Calculated properties

HSE06 predicts that Al on Hf's site in a stack of amorphous HfO2 between Ru(0001) electrodes (5.5 Å from the electrode's outer plane at interface 1, in the amorphous HfO2, at a site bonded to 8 O, 10.5×10¹³ per cm²) (remark: one site in one model; includes a wider rearrangement of the stack; run without spin; a hybrid's energy for a metal is a doubtful reference; not checked against measurements) has a formation energy at the electrode's Fermi level (against fcc Al and hcp Hf) of 1.92 eV.